First-principles data

harmonic transition-state theory on r2SCAN+rVV10//rev-vdW-DF2 run on dissociation of adsorbed N2H4 into 2 adsorbed NH2 on Mo(110) with 7.1 preadsorbed CO per nm², 1.12 nm² of surface per periodic cell (remark: the same calculation in rev-vdW-DF2 missed its lab check on clean surfaces' barriers) finished: log10 of the forward rate constant in s⁻¹ (200 °C) = 4.9, log10 of the forward rate constant in s⁻¹ (300 °C) = 6.4, log10 of the forward rate constant in s⁻¹ (400 °C) = 7.5, log10 of the backward rate constant in s⁻¹ (300 °C, per site at unit coverages) = -14.0
harmonic transition-state theory on RPBE//rev-vdW-DF2 run on the reaction CuCl* → Cu* + Cl* on Al-terminated θ-CuAl2(001) precovered with 6.2 C2H5 per nm², 1.46 nm² cell (remark: the surface itself rearranges; the layer has a lower arrangement that the search missed) finished: log10 of the forward rate constant in s⁻¹ (200 °C) = 5.1, log10 of the forward rate constant in s⁻¹ (300 °C) = 6.4, log10 of the forward rate constant in s⁻¹ (400 °C) = 7.4
harmonic transition-state theory on r2SCAN+rVV10//rev-vdW-DF2 run on reaction AlH2(Cp)* → AlH2* + (Cp)* on Al-terminated NiAl(100) (remark: the same calculation in rev-vdW-DF2 missed its lab check on barriers; an adsorbate's ring lies on the surface, and has nearly left its metal; the barrier may be far too high, as the top wasn't joined to the reactant; no saddle, as the path falls straight to the products) finished: log10 of the forward rate constant in s⁻¹ (200 °C) = 8.7, log10 of the forward rate constant in s⁻¹ (300 °C) = 9.6, log10 of the forward rate constant in s⁻¹ (400 °C) = 10.3
harmonic transition-state theory on RPBE//rev-vdW-DF2 run on decomposition of Si3H8* to SiH3SiHSiH3* + H* over silicon-terminated tetragonal WSi2(112) with preadsorbed oxygen (12.9 atoms/nm²), 1.24 nm² of surface per periodic cell (remark: the surface itself rearranges; it may split as it lands; may include a further rebuilding of the surface; the reactant is unbound in this method, so this means little) finished: log10 of the forward rate constant in s⁻¹ (200 °C) = -3.4, log10 of the forward rate constant in s⁻¹ (300 °C) = -0.7, log10 of the forward rate constant in s⁻¹ (400 °C) = 1.1
harmonic transition-state theory on r2SCAN+rVV10//rev-vdW-DF2 run on the reaction cyclo[C(CH2O)CHCHCHCH]* + O* → cyclo[C(CHO)CHCHCHCH]* + OH* on Pt(111) (remark: the same calculation in rev-vdW-DF2 missed its lab check on barriers) finished: log10 of the forward rate constant in s⁻¹ (200 °C, per site at unit coverages) = -0.2, log10 of the forward rate constant in s⁻¹ (300 °C, per site at unit coverages) = 2.2, log10 of the forward rate constant in s⁻¹ (400 °C, per site at unit coverages) = 3.8, log10 of the backward rate constant in s⁻¹ (300 °C, per site at unit coverages) = -2.5
harmonic transition-state theory on optB88-vdW//rev-vdW-DF2 run on reaction Ir(cod)(Cp)* → Ir(cyclo[CCHCHCHCH])(cod)* + H* on Ir(211) precovered with 7.7 NH per nm², 1.82 nm² cell, cod: 1,5-cyclooctadiene (remark: the same calculation in rev-vdW-DF2 missed its lab check on clean surfaces' barriers; an adsorbate's ring lies on the surface, and has nearly left its metal; may be too fast, as any rise to the separated fragments isn't counted) finished: log10 of the forward rate constant in s⁻¹ (200 °C) = 6.7, log10 of the forward rate constant in s⁻¹ (300 °C) = 7.9, log10 of the forward rate constant in s⁻¹ (400 °C) = 8.8
harmonic transition-state theory on rev-vdW-DF2 run on the reaction Hf(CH3O)(MeCp)2(NH2)* + H* → Hf(MeCp)2(NH2)* + CH3OH* on Hf/N-terminated HfN(100) (remark: this method missed its lab check on barriers; the barrier may be too low, as DFT didn't follow the whole path; the barrier may be far too high, as the path may not begin at the reactant's lowest pose) finished: log10 of the forward rate constant in s⁻¹ (200 °C, per site at unit coverages) = -20.1, log10 of the forward rate constant in s⁻¹ (300 °C, per site at unit coverages) = -14.2, log10 of the forward rate constant in s⁻¹ (400 °C, per site at unit coverages) = -10.1, log10 of the backward rate constant in s⁻¹ (300 °C, per site at unit coverages) = 2.3
harmonic transition-state theory on RPBE//rev-vdW-DF2 run on reaction Ru(EtCp)(dmpd)* → Ru(CH3C(CH)CHC(CH2)CH3)(EtCp)* + H* on Ru(10-15) precovered with 1.2 dmpd per nm², 1.69 nm² cell, dmpd: 2,4-dimethylpentadienyl (remark: may be too fast, as any rise to the separated fragments isn't counted; the reactant is unbound in this method, so this means little) finished: log10 of the forward rate constant in s⁻¹ (200 °C) = 12.5, log10 of the forward rate constant in s⁻¹ (300 °C) = 12.7, log10 of the forward rate constant in s⁻¹ (400 °C) = 12.9